DFT results

Compound; Space group; System; experiment; Functional; Remark; Result
CdZn2SSe2; Cm, No. 8; -; -; r²SCAN; -; incompressibility 64 GPa
CaAg2GeF8; Cmmm, No. 65; neutral F vacancy (3-fold site), simulation box of 24 atoms; -; MS2; -; "total magnetic moment per cell 0.926 μ_B; largest atomic spin magnetic moment 0.180 μ_B"
tetragonal Pt3Al; P4/mbm, No. 127; In substitutional on Al, substituted fraction x = 1/8; -; vdW-DF-cx; -; D(E) averaged from about 0.4 eV below to about 0.4 eV above EF 0.581 states/eV per atom
Zr4NbC5; R-3m, No. 166; neutral C vacancy (site 2 of 3), 30-atom supercell, referenced to the pure elements; -; HSE06; doubtful: it includes the strain energy of another functional's geometry; ΔEf 0.90 eV
Ta6WMo; I4/mmm; (100) surface, 9.1 Å film; -; HSE06; -; E_vac − EF 4.86 eV
Zr2PdAu3; P4mm, No. 99; neutral B interstitial, 24-atom supercell, referenced to the pure elements; -; HSE06; doubtful: it includes the strain energy of another functional's geometry; ΔEf 0.76 eV
ditantalum nitride (Ta2N); P-31m, No. 162; (10-11) face, film 13.4 angstroms in thickness; -; r2SCAN+SOC; doubtful: it includes the strain energy of another functional's geometry; E_surf 3.05 J/m^2
UCu2P2; P-3m1, No. 164; (11-20) face, film 3.8 angstroms in thickness; -; PBEsol; -; E_vac − EF 3.89 eV
aluminium selenide (Al2Se3); Imm2, No. 44; (110) face, film 7.3 angstroms in thickness; bulk Al2Se3 (wurtzite, P63mc): band gap = 3.1 eV (298 K); BLYP; -; theoretical electronic band gap 2.60 eV
Sr2MgPd4Si3; P-4m2, No. 115; Pb substitutional on Si (4-fold site), substituted fraction x = 1/12; -; rev-vdW-DF2; doubtful: it includes the strain energy of another functional's geometry; ΔE_sub 0.28 eV
ordered InAs0.2Sb0.8; Imm2, No. 44; -; -; PBEsol; -; incompressibility 45 GPa
AsSeCl; P3m1; sheet, 3 layers; -; rev-vdW-DF2; doubtful; E_vac − EF 4.28 eV
Sc3AsTe2; C2/c; neutral Te-on-Sc antisite (site 2 of 2), 36-atom cell; -; r²SCAN; -; D(E) averaged from about 0.4 eV below to about 0.4 eV above EF 0.473 states/eV per atom
CsRbHgF6; P3m1, No. 156; neutral H interstitial, 27-atom supercell, referenced to the pure elements; -; HSE06; doubtful: it includes the strain energy of another functional's geometry; ΔEf -4.98 eV
ZrCuGa; F-43m, No. 216; (110) face, film 8.4 angstroms in thickness; -; PBEsol; -; E_surf 2.12 J/m^2
RuAsSe; P2_1/c, No. 14; (001) face, film 8.5 angstroms in thickness; -; MVS; doubtful: a missing or small moment may come from starting with too little spin, or none; E_vac − EF 5.02 eV
MnFe2Ni3; Amm2; (010) surface, 6.9 Å film; -; r²SCAN; -; "D(E) averaged from about 0.2 eV below to about 0.2 eV above EF 0.853 states/eV per atom; spin polarization near the Fermi level -62.86 %; largest atomic spin magnetic moment 3.979 μ_B"
Rb2InBiBrCl5; P1, No. 1; -; -; HLE16; -; average electron effective mass 0.72 m_e
AlB5N6; C2, No. 5; -; -; HSE06; -; formation enthalpy -1.14 eV atom⁻¹
SrAu3; R-3m; -; -; r²SCAN; -; "D(E) averaged from about 0.2 eV below to about 0.2 eV above EF 0.288 states/eV per atom; average Fermi velocity 8.418 10⁵ m/s"
Li2BaAs2; I4/mmm; (100) surface, 13.5 Å film; -; PET-MAD-S 1.6 (machine-learned potential); -; E_surf 0.95 J/m^2
SrRu2SiP; I4mm, No. 107; -; -; r²SCAN; -; volume 18.0 Å³ per atom
MoIr4Rh2Ga; P4/mmm; -; -; PET-MAD-S 1.6 (machine-learned potential); -; formation enthalpy -0.32 eV atom⁻¹
nickel phosphorus triselenide (NiPSe3); C2/m, No. 12; -; -; rVV10; not the ground state; formation enthalpy -0.10 eV atom⁻¹
RuPdO4; Cmmm; (010) surface, 9.5 Å film; -; PBEsol; -; E_vac − EF 6.41 eV
Pb2Sn4ZnHgSe8; C2/m, No. 12; -; -; r²SCAN; -; formation enthalpy -0.41 eV atom⁻¹
Y6Lu2O; Fm-3m; -; -; vdW-DF2; doubtful: it includes the strain energy of another functional's geometry; formation enthalpy -0.65 eV atom⁻¹
TiPtSeSTe2; P1, No. 1; -; -; rev-vdW-DF2; doubtful: it relaxed to a cell whose proportions differ from the given one's by over 8%; formation enthalpy -0.71 eV atom⁻¹
LiCu3TiTe4; P-43m, No. 215; neutral Li-on-Ti antisite, 36-atom supercell, referenced to the pure elements; -; HSE06; doubtful: it includes the strain energy of another functional's geometry; ΔEf 3.22 eV
Ge4Si11C; Cm, No. 8; -; -; HSE06; -; D(E) averaged from about 0.4 eV below to about 0.4 eV above EF 0.025 states/eV per atom
La9InAl2; P4/mmm, No. 123; Y substitutional on La (site 3 of 4), substituted fraction x = 1/18; -; AM05; -; D(E) averaged from about 0.4 eV below to about 0.4 eV above EF 1.179 states/eV per atom
Pt5AlSi; P4/mmm; Zn substituting for Al, 1 in 4; -; r²SCAN; doubtful; ΔE_sub 1.59 eV